{"compound": "free-standing ZrO2 slab (parent phase: monoclinic P21/c, orientation: (010), cation layers: 7)", "system": "bare", "method": "HSE06 on r2SCAN+rVV10 geometries", "remark": "not checked against measurements", "surface energy γ (mean of both faces) [J/m2]": 1.33, "total energy relative to the bulk m-phase (P21/c) [meV per cation]": 317.7, "size of the vacuum-level shift from one face to the other [eV]": 0.00}
{"compound": "freestanding HfO2 membrane with (110) faces and 6 cation layers, derived from the tetragonal P42/nmc polymorph", "system": "indexed on a 3.6 × 3.6 × 5.2 Å cell, bare, held to its symmetry", "method": "r2SCAN+rVV10", "remark": "not checked against measurements; keeps its phase only while its symmetry is held", "surface energy γ (mean of both faces) [J/m2]": 2.29, "total energy relative to the bulk m-phase (P21/c) [meV per cation]": 746.0, "energy relative to the most stable structure found for this film [meV per cation]": 191, "size of the vacuum-level shift from one face to the other [eV]": 0.00}